Calculated properties

Formula & Space group & System & Method & r2SCAN E$_{ads}$(H$_2$, molecular) [eV] \\
\hline
(100)-oriented La$_3$O$_3$Se surface & C2/m, no. 12 & - & DFT-r2SCAN & -0.11 \\
(0001)-oriented Mg$_2$ScCr$_3$S$_8$ surface & R$\bar{3}$m, no. 166 & - & DFT-r2SCAN & -0.25 \\
(11$\bar{2}$0)-oriented Ca$_3$TeO$_6$ surface & R$\bar{3}$, no. 148 & - & DFT-r2SCAN & -0.19 \\
SmAuGe & P63mc & (10-12) surface & DFT-r2SCAN & -0.23 \\
(01$\bar{1}$2)-oriented LuScO$_2$ surface & R$\bar{3}$m, no. 166 & - & DFT-r2SCAN & -0.12 \\
(123)-oriented Y$_3$Ni$_2$Ga$_9$ surface & Immm, no. 71 & - & DFT-r2SCAN & -0.24 \\
LuY2O2Se2Br & I4mm & (110) surface & DFT-r2SCAN & -0.20 \\
(010)-oriented MgRuO$_4$ surface & P2/c, no. 13 & - & DFT-r2SCAN & -0.13 \\